First-principles data

Experiment gives IrAl (Pm-3m) a density of 13.709 g/cm³ (X-ray). With r2SCAN, we obtain for IrAl (Pm) a ρ_calc of 12.79 g/cm^3, an average nearest-neighbour interatomic distance of 2.516 Å, a lattice parameter a of 6.590 Å, a unit cell dimension b of 2.857 Å, a unit-cell edge length c of 6.826 Å and a conventional unit-cell parameter β of 117.7 °.
Calculations on ordered SrSe0.25S0.75 (No. 221) with r2SCAN yield a ρ_calc of 3.831 g/cm^3, an average nearest-neighbour interatomic distance of 3.054 Å, a lattice parameter a of 6.108 Å, a S–neighbour distance averaged over the 6 closest atoms of 3.054 Å and a Se–neighbour distance averaged over the 6 closest atoms of 3.054 Å.
With PBEsol, we obtain for GaFeMn (No. 107) a ρ_calc of 8.371 g/cm^3, an average nearest-neighbour interatomic distance of 2.467 Å, a lattice parameter a of 2.992 Å, a unit-cell edge length c of 7.999 Å and a Fe-site bond length averaged over the 14 nearest neighbours of 2.659 Å.
Calculations on AuCu4Hf (No. 216) with r2SCAN yield a ρ_calc of 12.79 g/cm^3, an average nearest-neighbour interatomic distance of 2.573 Å, a lattice parameter a of 6.889 Å and a Cu-site bond length averaged over the 6 nearest neighbours of 2.436 Å.
With PBEsol, we obtain for TlBi (P4/mmm) a ρ_calc of 11.46 g/cm^3, an average nearest-neighbour interatomic distance of 3.406 Å, a lattice parameter a of 3.406 Å, a unit-cell edge length c of 5.165 Å and a Tl-site bond length averaged over the 12 nearest neighbours of 3.490 Å.
Calculations on Cd2HgBe2S5 (R3m) with r2SCAN yield a ρ_calc of 4.818 g/cm^3, an average nearest-neighbour interatomic distance of 2.276 Å, a lattice parameter a of 3.832 Å, a unit-cell edge length c of 49.09 Å and a Be-site bond length averaged over the 4 nearest neighbours of 2.240 Å.
Calculations on CdCuAgGeS4 (No. 82) with r2SCAN yield a ρ_calc of 4.726 g/cm^3, an average nearest-neighbour interatomic distance of 2.328 Å, a lattice parameter a of 5.611 Å, a unit-cell edge length c of 10.82 Å and a Cd-site bond length averaged over the 4 nearest neighbours of 2.569 Å.
Calculations on AlB (No. 166) with r2SCAN yield a ρ_calc of 2.982 g/cm^3, an average nearest-neighbour interatomic distance of 2.047 Å, a lattice parameter a of 2.990 Å, a unit-cell edge length c of 16.31 Å and an Al-site bond length averaged over the 6 nearest neighbours of 2.387 Å.